Task: estimate the B3LYP-D4/C-PCM with no outer waters result for aqueous [Ti(NH3)(H2O)5]³⁺ (octahedral, doublet).
Answer: bond length d(Ti–N_ammonia) 2.156 Å, minimum Ti–O(H2O) bond distance 2.043 Å and longest Ti–O(aqua) distance 2.090 Å